Computed values

Crystal & Space group & System & Functional & Remark & Result & measured \\
\hline
cyclododecasulfur (sulfur) & - & +3% biaxial strain in the (001) plane, other dimensions held & GW (G₀W₀@r²SCAN) & - & calculated min. direct gap 4.077 eV & - \\
RbYbSe2 & R-3m & -0.5% biaxial strain in the (0001) plane & r²SCAN & 4f levels left out & calculated min. direct gap 3.176 eV & - \\
HgI2 & C2/m & on the lattice of CdI2 & LDA (VWN) & - & calculated min. direct gap 0.933 eV & unstrained HgI2 (tetragonal, P42/nmc): band gap 2.13 eV (300 K, direct) \\
CsYbBr3 & Pm-3m & - & HSE & doubtful: two programs disagree under PBEsol; 4f levels left out & calculated min. direct gap 5.827 eV & - \\
corundum-type indium sulfide & - & +1.5% uniaxial strain along [0001], other dimensions held & DFT-LDA & - & calculated min. direct gap 0.344 eV & unstrained In2S3 (β, I41/amd): smallest direct gap 2.03 eV (300 K, optical) \\
C6H8N2O2 & P21/c & +1% biaxial strain in the (010) plane & r²SCAN0 & - & calculated min. direct gap 4.239 eV & - \\
ordered CsPt2Se0.5S2.5 & Cm & - & HSE & - & calculated min. direct gap 2.181 eV & - \\
C4Br2F6Te & C2/c & - & AM05 & - & calculated min. direct gap 2.494 eV & - \\
ordered Mg0.5Hg0.5S0.25Te0.75 & P3m1 & - & HSE & - & calculated min. direct gap 0.385 eV; direction-averaged hole mass mh (harmonic mean) 0.179 mₑ & - \\
B3 beryllium telluride & - & +1.6% biaxial strain in the (111) plane, other dimensions held & B3PW91 & - & calculated min. direct gap 4.724 eV & unstrained BeTe (zinc blende, F-43m): smallest direct gap 4.1 eV (300 K, optical reflection) \\
C4Cl4S3 & P-1 & - & B3PW91 & - & calculated min. direct gap 3.655 eV & - \\
Pt2Ge2TeSe & P21 & - & HSE12 & - & calculated min. direct gap 1.183 eV & - \\
ordered Cd0.4Hg0.6Te & I-4m2 & - & r²SCAN & doubtful: the gap is so narrow that the bands may be crossed or inverted & calculated min. direct gap 0.102 eV & - \\
C8H10N2O6 & P1 & - & M11 & - & calculated min. direct gap 9.943 eV & - \\
Sr2Cu2MgO2Se2 & I4/mmm & - & r²SCAN & - & calculated min. direct gap 1.714 eV & - \\
Ba2SbBr & R-3m & - & HSEsol & - & calculated min. direct gap 1.490 eV; G_Hill 13.22 GPa; polycrystalline Young's modulus (Hill) 33.35 GPa; elastic stiffness c11 46.99 GPa; elastic stiffness c12 16.41 GPa; elastic stiffness c13 16.52 GPa & - \\
C2H4N2NiS4 & P21/c & - & HSE & - & calculated min. direct gap 3.182 eV & - \\
Rb5AgO2S & P4/mmm & - & r²SCAN-L & - & calculated min. direct gap 1.490 eV & - \\
RbAgSiCl6 & P312 & at 1 GPa & HSE & - & calculated min. direct gap 4.333 eV; median optical transition energy 11.09 eV & - \\
ordered Cd0.75Hg0.25S & Amm2 & +1.5% biaxial strain in the (010) plane & DD-PBE0 & - & calculated min. direct gap 1.524 eV; median optical transition energy 6.099 eV & - \\
ordered YGa2Sc0.5Al0.5N4 & Amm2 & -2% uniaxial strain along [001] & HSE & - & calculated min. direct gap 2.998 eV; median optical transition energy 7.657 eV & - \\
Sn3PbO8 & Pm & +1% biaxial strain in the (001) plane & HSE & - & calculated min. direct gap 1.947 eV; median optical transition energy 8.976 eV & - \\
YIn3Ge4O14 & R-3m & - & GGA-PBEsol & - & calculated min. direct gap 1.785 eV & - \\
KTlCdSnSe4 & I222 & - & sX-LDA & - & calculated min. direct gap 2.422 eV & - \\